Mg(IO3)2 [P21]; HSE06; electronic permittivity: 3.29; refractive index: 1.81; birefringence: 0.113; reflectance below the gap: 0.084; electronic polarisability: 13.9 Å³ per formula unit
Lu2TiO5 [No. 62]; r2SCAN; electronic permittivity: 4.26; ionic permittivity: 10.6; refractive index: 2.06; birefringence: 0.035; reflectance below the gap: 0.120; electronic polarisability: 12.7 Å³ per formula unit
rock-salt CaSe [No. 225]; HSE06; electronic permittivity: 4.99; refractive index: 2.23; birefringence: 0.000; reflectance below the gap: 0.146; electronic polarisability: 7.03 Å³ per formula unit; vs measured: electronic permittivity = 5.04 (rock-salt), refractive index = 2.274 (B1, at 589 nm)
CsFeF3 [No. 15]; HSE06; electronic permittivity: 2.45; refractive index: 1.57; birefringence: 0.007; reflectance below the gap: 0.049; electronic polarisability: 6.36 Å³ per formula unit
Sc2V3O8 [No. 2]; PBEsol+U; electronic permittivity: 7.44; ionic permittivity: 14.1; refractive index: 2.73; birefringence: 0.832; reflectance below the gap: 0.215; electronic polarisability: 22.9 Å³ per formula unit
double perovskite La2FeCrO6 [No. 14]; HSE06; electronic permittivity: 5.13; refractive index: 2.26; birefringence: 0.026; reflectance below the gap: 0.150; electronic polarisability: 16.6 Å³ per formula unit
Ba5Te4Se [Immm]; r2SCAN and r2SCAN+rVV10; electronic permittivity: 5.28; ionic permittivity: 6.51; refractive index: 2.30; birefringence: 0.003; reflectance below the gap: 0.155; electronic polarisability: 58.6 Å³ per formula unit
C16H6O10V2 [I4122]; HSE06; electronic permittivity: 2.47; refractive index: 1.57; birefringence: 0.361; reflectance below the gap: 0.049; electronic polarisability: 52.4 Å³ per formula unit
double perovskite CaFeTi2O6; HSE06; electronic permittivity: 5.57; refractive index: 2.36; birefringence: 0.026; reflectance below the gap: 0.164; electronic polarisability: 15.3 Å³ per formula unit
Sn2O3 [No. 12]; r2SCAN and r2SCAN+rVV10; electronic permittivity: 5.31; ionic permittivity: 5.18; refractive index: 2.30; birefringence: 0.590; reflectance below the gap: 0.156; electronic polarisability: 11.0 Å³ per formula unit
AgSnO(AsO4) [No. 15]; HSE06; electronic permittivity: 3.57; refractive index: 1.89; birefringence: 0.049; reflectance below the gap: 0.095; electronic polarisability: 11.6 Å³ per formula unit
Ba4CaS5 [No. 166]; r2SCAN and r2SCAN+rVV10; electronic permittivity: 4.50; ionic permittivity: 8.03; refractive index: 2.12; birefringence: 0.008; reflectance below the gap: 0.129; electronic polarisability: 39.3 Å³ per formula unit
TlCu(SeO4)(OH) [P21/m]; HSE06; electronic permittivity: 3.45; refractive index: 1.86; birefringence: 0.082; reflectance below the gap: 0.090; electronic polarisability: 13.3 Å³ per formula unit
Sr2MgSb2 [No. 36]; HSE06; electronic permittivity: 8.24; refractive index: 2.87; birefringence: 0.065; reflectance below the gap: 0.234; electronic polarisability: 28.5 Å³ per formula unit
DyAgTe2 [No. 113]; r2SCAN and r2SCAN+rVV10; electronic permittivity: 9.95; ionic permittivity: 7.79; refractive index: 3.15; birefringence: 0.134; reflectance below the gap: 0.269; electronic polarisability: 20.8 Å³ per formula unit
AgZnAsO4 [No. 82]; r2SCAN; electronic permittivity: 3.45; ionic permittivity: 4.27; refractive index: 1.86; birefringence: 0.064; reflectance below the gap: 0.090; electronic polarisability: 10.9 Å³ per formula unit